Simulation summary

wurtzite CoO(0001) with 5.7 bridging OH per nm² (a model of cobalt's native oxide) versus amorphous SiO2 with 4.1 OH per nm², initial uptake of tricarbonyl(trimethylenemethane)ruthenium after the inhibitor acetylacetone (enol) (100 Pa; a full layer wherever it stays), precursor at 10 Pa by transition-state theory on optB88-vdW//r2SCAN+rVV10 (no better than guessing on published processes) (remark: r2SCAN+rVV10 missed its lab check on sticking probabilities; first steps on ideal surfaces, not a film's selectivity; one patch of a glass that a learned potential made; the limits are for a further step that takes 1 s or no time; the reference surface relaxed to a lower form; the slab has a lower form; this approach missed its lab check on selectivity; this method nearly closes the oxide's gap; uptake on oxidised Co is rough) -> lower bound of log10 of the oxidized-Co-to-SiO2 uptake-rate ratio at 250 °C -16.2, lower bound of log10 of the oxidized-Co-to-SiO2 uptake-rate ratio at 350 °C -12.9, upper limit of log10 of the uptake rate on oxidised Co over that on SiO2 at 250 °C -14.0, upper limit of log10 of the uptake rate on oxidised Co over that on SiO2 at 350 °C -9.0